DFT results

Mo5NiV6 [Immm, No. 71] by r²SCAN => interband ε2 (0.5 eV) 149, interband ε2 (0.75 eV) 92, interband ε2 (1 eV) 83, interband ε2 (1.25 eV) 60, interband ε2 (1.5 eV) 41, interband ε2 (2 eV) 30
BaCaPt2Ga4 [Amm2] by r²SCAN => interband ε2 (3 eV) 9.9, interband ε2 (5 eV) 5.5
half-Heusler HfIrAs [F-43m] by r²SCAN => interband ε2 (3 eV) 16, interband ε2 (5 eV) 13
Hg4KNa2 [I4/mmm, No. 139] by r²SCAN => interband ε2 (0.5 eV) 18, interband ε2 (0.75 eV) 13, interband ε2 (1 eV) 16, interband ε2 (1.25 eV) 14, interband ε2 (1.5 eV) 6.9, interband ε2 (2 eV) 3.0
Al4Ga2La [Cmmm, No. 65] by r²SCAN => interband ε2 (3 eV) 18, interband ε2 (5 eV) 4.8
La2Rh3IrGa4 [P-4m2] by r²SCAN => interband ε2 (3 eV) 12, interband ε2 (5 eV) 6.3
TaH [Cccm] by r²SCAN => interband ε2 (0.5 eV) 29, interband ε2 (0.75 eV) 34, interband ε2 (1 eV) 35, interband ε2 (1.25 eV) 27, interband ε2 (1.5 eV) 23, interband ε2 (2 eV) 18
Cu4GaLa [Cmmm, No. 65] by r²SCAN => interband ε2 (0.5 eV) 91, interband ε2 (0.75 eV) 59, interband ε2 (1 eV) 44, interband ε2 (1.25 eV) 28, interband ε2 (1.5 eV) 21, interband ε2 (2 eV) 9.0
AuO3Sr2 [Immm, No. 71] by r²SCAN => interband ε2 (0.5 eV) 0.00, interband ε2 (0.75 eV) 0.00, interband ε2 (1 eV) 0.00, interband ε2 (1.25 eV) 0.00, interband ε2 (1.5 eV) 0.02, interband ε2 (2 eV) 0.18
PdSnY [Pnma, No. 62] by r²SCAN => interband ε2 (0.5 eV) 31, interband ε2 (0.75 eV) 17, interband ε2 (1 eV) 17, interband ε2 (1.25 eV) 19, interband ε2 (1.5 eV) 16, interband ε2 (2 eV) 13
Y3Pt4In2 [C2/m] by r²SCAN => interband ε2 (3 eV) 8.8, interband ε2 (5 eV) 8.6
YCu6In6 [Immm] by r²SCAN => interband ε2 (3 eV) 15, interband ε2 (5 eV) 5.7
Hf6Ti2Zr [P6/mmm, No. 191] by r²SCAN => interband ε2 (0.5 eV) 63, interband ε2 (0.75 eV) 53, interband ε2 (1 eV) 41, interband ε2 (1.25 eV) 29, interband ε2 (1.5 eV) 24, interband ε2 (2 eV) 24
Ta2Pt [Fmmm] by r²SCAN => interband ε2 (0.5 eV) 38, interband ε2 (0.75 eV) 30, interband ε2 (1 eV) 27, interband ε2 (1.25 eV) 31, interband ε2 (1.5 eV) 23, interband ε2 (2 eV) 27
CMg2Ni4 [I41/amd, No. 141] by r²SCAN => interband ε2 (0.5 eV) 103, interband ε2 (0.75 eV) 49, interband ε2 (1 eV) 31, interband ε2 (1.25 eV) 30, interband ε2 (1.5 eV) 20, interband ε2 (2 eV) 15
Pt3Y [P63/mmc, No. 194] by r²SCAN => interband ε2 (0.5 eV) 58, interband ε2 (0.75 eV) 43, interband ε2 (1 eV) 28, interband ε2 (1.25 eV) 21, interband ε2 (1.5 eV) 19, interband ε2 (2 eV) 21